hybrid DFT (HSE06) run on RbKPtTe2 in Imm2, neutral Pt-site vacancy, relative to the pure elements, supercell of 40 atoms (remark: doubtful: it includes the strain energy of another functional's geometry) finished: energy of formation = 2.78 eV